{"formula": "monoclinic MgRb2GeBr6", "sg": "P2_1/c, no. 14", "xc": "r2SCAN+rVV10", "volume [Å^3/atom]": 30.2}
{"formula": "rhombohedral Ca3GeTe4", "sg": "R3m, no. 160", "xc": "r2SCAN+rVV10", "volume [Å^3/atom]": 31.5}